Simulation summary

crystal	system	functional	mean distance from Li to 4 O neighbours (for the defect's Li, 80-site cell, one k-point) [Å]	bond length O-O (at the defect, 80-site cell, one k-point) [Å]
cubic In2O3	Li_In, q = 0, point group C2	HSE06 at r2SCAN's lattice	2.103	1.474